First-principles data

[LDA] MgSn₂GeO₄ (space group Pm), two-dimensional structure, 1L (remark: doubtful): ionization energy = 4.82 eV